Calculated properties

YPdAs (No. 129), point defect Sb_As, substituted fraction x = 1/8
functional: r²SCAN
density of states within about 0.4 eV of the Fermi energy: 0.114 states/eV per atom

1T-niobium(IV) sulfide (No. 164), vanadium dopant on a Nb site, substituted fraction x = 1/9
functional: r2SCAN+D3(BJ)
density of states within about 0.4 eV of the Fermi energy: 0.441 states/eV per atom
spin polarisation of the electronic states near the Fermi level: 1.30 %
largest local spin magnetic moment μ_spin: 1.746 μ_B

Sc2Pd2Ga (No. 71)
functional: HSE
density of states within about 0.4 eV of the Fermi energy: 0.472 states/eV per atom

Ba3Au8Sn3 (No. 12), point defect Cu_Au (8-fold site), with 6.25% copper
functional: GGA-PBEsol
density of states within about 0.4 eV of the Fermi energy: 0.412 states/eV per atom

MgZrPd (No. 157), point defect Vac_Pd⁰ (9-fold site), periodic cell with 27 atoms
functional: GGA-PBEsol
remark: doubtful: the average over energy may be far from the value at the Fermi level itself, and can even change the other way
density of states within about 0.4 eV of the Fermi energy: 0.886 states/eV per atom

Zr5Pb3As (P63/mcm), neutral Pb vacancy, 36-atom cell
functional: AM05
density of states within about 0.4 eV of the Fermi energy: 0.657 states/eV per atom

ScRhNiSi3 (No. 12), point defect Ga_Si (3-fold site), substituted fraction x = 1/24
functional: GGA-PBEsol
density of states within about 0.4 eV of the Fermi energy: 0.380 states/eV per atom

TaWGe (No. 157), vanadium dopant on a Ta site, substituted fraction x = 1/9
functional: HSE
density of states within about 0.4 eV of the Fermi energy: 0.291 states/eV per atom

CsCl-type RhIn (No. 221), point defect Na_Rh, substituted fraction x = 1/16
functional: TPSS
density of states within about 0.4 eV of the Fermi energy: 0.473 states/eV per atom

TaNbAgS4, neutral Nb vacancy in a sheet, 28-atom cell
functional: r2SCAN+SOC
density of states within about 0.4 eV of the Fermi energy: 0.435 states/eV per atom

Fe5Co3 (No. 166), point defect Zn_Fe (next to 5 Co and 3 Fe), substituted fraction x = 1/20
functional: r²SCAN
density of states within about 0.4 eV of the Fermi energy: 0.381 states/eV per atom
spin polarisation of the electronic states near the Fermi level: -26.39 %
cell spin magnetic moment: 73.25 μ_B
largest local spin magnetic moment μ_spin: 2.999 μ_B

Hf3Zr4N7 (R3), Se substituting for N (site 2 of 3), 1 in 14
functional: r²SCAN
density of states within about 0.4 eV of the Fermi energy: 0.336 states/eV per atom

SrSc2FeO6 (R-3)
functional: GGA-PBEsol
density of states within about 0.4 eV of the Fermi energy: 0.368 states/eV per atom
spin polarisation of the electronic states near the Fermi level: -99.58 %
largest local spin magnetic moment μ_spin: 1.651 μ_B

V2Nb2C3Si (No. 156)
functional: optB88-vdW
density of states within about 0.4 eV of the Fermi energy: 0.565 states/eV per atom

GeSi7C7Sn (No. 156)
functional: r2SCAN-L
density of states within about 0.4 eV of the Fermi energy: 0.128 states/eV per atom

L12 Ni3Fe (No. 221)
functional: mTASK
density of states within about 0.4 eV of the Fermi energy: 0.494 states/eV per atom
spin polarisation of the electronic states near the Fermi level: -54.62 %
largest local spin magnetic moment μ_spin: 3.354 μ_B
measured: ordered moment = 2.97 μB (Cu3Au type, for Fe, ordered, neutron diffraction)

Ga3AlN2As2 (No. 6), point defect Vac_Al⁰, periodic cell with 32 atoms
functional: r2SCAN+SOC
density of states within about 0.4 eV of the Fermi energy: 0.139 states/eV per atom

ScRh6As4 (P-6m2), neutral Rh vacancy (4-fold site), 33-atom cell
functional: HSE
density of states within about 0.4 eV of the Fermi energy: 0.377 states/eV per atom

Cu2ZnGaTe4 (No. 121), point defect Fe_Zn, substituted fraction x = 1/4
functional: r2SCAN+rVV10
density of states within about 0.4 eV of the Fermi energy: 0.410 states/eV per atom
spin polarisation of the electronic states near the Fermi level: 5.62 %
cell spin magnetic moment: 3.688 μ_B
largest local spin magnetic moment μ_spin: 3.485 μ_B

ZnCr2Te4 (No. 227)
functional: r²SCAN
density of states within about 0.4 eV of the Fermi energy: 0.140 states/eV per atom
spin polarisation of the electronic states near the Fermi level: 76.31 %
largest local spin magnetic moment μ_spin: 3.259 μ_B

Li2IrI5Br (No. 8)
functional: r2SCAN+D3(BJ)
remark: doubtful: the cells may be in different spin or electronic states, so their differences needn't come from the stated change
density of states within about 0.4 eV of the Fermi energy: 0.635 states/eV per atom
ΔE_mix vs. P-31m Li2IrBr6 and P-31m Li2IrI6: -0.162 meV atom⁻¹

Hf4MoC3N2 (R-3m), B substituting for N, 1 in 6
functional: HSE
density of states within about 0.4 eV of the Fermi energy: 0.196 states/eV per atom

TiMo2NbS8 (No. 44)
functional: rVV10
density of states within about 0.4 eV of the Fermi energy: 0.282 states/eV per atom
spin polarisation of the electronic states near the Fermi level: 19.46 %
largest local spin magnetic moment μ_spin: 0.385 μ_B

Co2MgAl (No. 139)
functional: MS0
density of states within about 0.4 eV of the Fermi energy: 0.415 states/eV per atom